HSE06 run on monoclinic PdCl2 (palladium dichloride) in C2/c finished: computed smallest direct gap = 2.75 eV
r2SCAN+U+rVV10 run on monoclinic MgMnF4 in P2/c finished: E_f = -3.39 eV per atom